Compound & Case & Functional & Remark & Result \\
\hline
KCl(001)–Ti(0001) interface & - & r2SCAN+rVV10 with HSE06 band edges & - & electron barrier 1.15 eV \\
Sr$_2$TiO$_4$(001)–CuPd(110) interface & - & r2SCAN+rVV10 & this method failed a lab check: a work of adhesion's change between two substrates & work of separation 1.08 J/m²; work of adhesion (at most twice the metal's surface energy) 1.08 J/m²; contact angle 116 degrees \\
TiN(001)/In$_{0.5}$Ga$_{0.5}$As(001) heterojunction with W replacing Ti at the interface & 1.44×10¹⁴/cm² & DFT (r2SCAN) & the Fermi level reaches a band edge; an idealized interface; this method failed its lab check on Si and Ge & shift of the electron barrier (doped less clean) -0.08 eV \\
Pm-3n V3Sn(100) on I-42d CuBS2(101) & - & r2SCAN+rVV10 & - & shortest distance across 2.34 Å; interface dipole -0.31 eV \\
FeAl$_3$Si$_2$(001)/BaHfN$_2$(001) & - & r2SCAN+rVV10 with HSE06 band edges & this method failed a lab check: a barrier's change between two metals on one substrate & electron barrier 0.10 eV; hole barrier 2.04 eV \\
CuZn(110) on Na2O(111) (antifluorite structure) & - & r2SCAN+rVV10 with HSE06 band edges & - & electron barrier 2.55 eV \\
PdTe$_2$(0001)/CaAgP(10-10) stack & - & r2SCAN+rVV10 & this method failed a lab check: work of separation & work of separation 1.35 J/m² \\
MoSeS on MoTeSe & - & r2SCAN+rVV10 with HSE06 band edges & this method failed a lab check: barrier for holes & hole barrier from the lower sheet into the upper 0.496 eV \\
Ru(10-10)/HoTe(100) stack & - & r2SCAN+rVV10 & - & work of separation 3.11 J/m²; shortest distance across 2.69 Å; contact potential 1.59 eV \\
BiGaO$_3$(100)/Si$_2$N$_2$O(110) stack & - & r2SCAN+rVV10 & - & work of separation 2.44 J/m²; shortest distance across 1.62 Å; interface dipole -1.22 eV \\
trigonal Ag2BaS2(0001)/cubic Rb2PtCl6(111) junction & - & r2SCAN+rVV10 with HSE06 band edges & - & valence offset (film less substrate) 2.18 eV; conduction offset (film less substrate) 1.16 eV \\
Pnma PtSi(011) on P4/nmm AgLaOS(001) & - & r2SCAN+rVV10 & - & shortest distance across 2.15 Å \\
Dy(0001)/SnS(100) stack & - & r2SCAN+rVV10 & this method failed a lab check: work of separation & work of separation 2.41 J/m² \\
YScO$_3$(110)/Sb$_2$Te$_3$(0001) stack & - & r2SCAN+rVV10 & - & work of separation 0.35 J/m²; shortest distance across 3.08 Å; interface dipole -0.23 eV \\
N in place of C at the interface of Ti3SiC2(0001) on 4H-SiC(0001) & 3.05×10¹⁴ per cm² & DFT (r2SCAN) & the reference site may not be converged; an idealized interface; this method failed its lab check on Si and Ge & segregation energy (from the interior of 4H-SiC) -2.07 eV; segregation energy (from the interior of Ti3SiC2) -0.06 eV; partition energy (inside Ti3SiC2 less inside 4H-SiC) -2.01 eV \\
crystalline TaWN2 on amorphous ZrO2 with 7 O/nm² between them & - & DFT (r2SCAN) & a learned potential made the glass; this method failed its lab check & effective work function 4.849 eV \\
LiPb(10-11)/BP(110) stack & - & r2SCAN+rVV10 & - & shortest distance across 2.35 Å; interface dipole -2.42 eV \\
Pm-3m NiAl(110) on I-42d CdSiAs2(110) & - & r2SCAN+rVV10 & - & shortest distance across 2.27 Å; interface dipole 0.42 eV \\
AuCu/CdS(0001) & - & r2SCAN with HSE06 band edges & this method failed its lab check & electron barrier 0.62 eV; hole barrier 1.54 eV \\
AgInS$_2$(101)/CdSiAs$_2$(101) stack, lattice match 2 & - & hybrid DFT (HSE06) & this method missed its lab check & valence offset (film less substrate) -0.04 eV; conduction offset (film less substrate) -0.04 eV \\
hexagonal BN(0001)/cubic TaN(100) stack, which rearranged & - & r2SCAN+rVV10 & an idealized interface; this method failed its lab check & inverse interface capacitance with relaxed ions -6.9 m²/F; added equivalent oxide thickness with relaxed ions -2.4 Å \\
Cmc21 Rb2S3(110) on Fm-3m CeO2(111) & - & r2SCAN+rVV10 with HSE06 band edges & - & valence offset (film less substrate) 2.16 eV; conduction offset (film less substrate) 1.08 eV \\
TiW(110) [bcc (110)]/PdSi(101) stack & - & r2SCAN+rVV10 & - & work of separation 3.78 J/m²; shortest distance across 2.50 Å; contact potential -0.25 eV \\
Ni$_4$B$_3$/SiGe(110) & - & r2SCAN with HSE06 band edges & this method failed its lab check & electron barrier 0.63 eV; hole barrier 0.40 eV \\
a-SiO$_2$/largely crystalline HfO$_2$ with a dipole layer of mixed oxide, 75% Lu plus 25% Nb & - & DFT (r2SCAN) & a learned potential made the glass & threshold shift -0.088 V; added thickness 2.708 Å; energy per cation from its crystalline oxide 0.085 eV \\
As$_2$Te$_3$(001)/Sr$_2$PdO$_3$(001) stack & - & r2SCAN+rVV10 & - & work of separation 0.46 J/m²; shortest distance across 1.95 Å; interface dipole 1.92 eV \\
Fm-3m RbH(100) on P63/mmc InGaO3(11-20) & - & r2SCAN+rVV10 & - & work of separation 1.24 J/m²; shortest distance across 1.85 Å; interface dipole -2.33 eV \\
PdSb/InAs(100) & - & r2SCAN with HSE06 band edges & this method failed its lab check & electron barrier -0.39 eV; hole barrier 0.64 eV \\
orthorhombic SrZrO$_3$(001)/1L WSe$_2$ stack & - & r2SCAN+rVV10 & this method missed its lab check & static permittivity of the film's bulk crystal along the normal 31.2; electronic permittivity of the film's bulk crystal along the normal 4.29 \\
CoGa$_3$/Ge(100) & - & DFT (r2SCAN) & - & interface energy 0.82 J/m² \\
In$_x$Al$_{1-x}$As (x = 0.125)/Ge, coherently strained to (110)-oriented In$_{0.125}$Al$_{0.875}$As & - & HSE06+SOC & this method failed a lab check: barrier for electrons & electron barrier from the first layer into the second -0.295 eV \\
Im-3m V(110) on I41/amd TiO2(112) & - & r2SCAN+rVV10 with HSE06 band edges & this method failed a lab check: a barrier's change between two metals on one substrate & electron barrier 0.17 eV; hole barrier 3.42 eV \\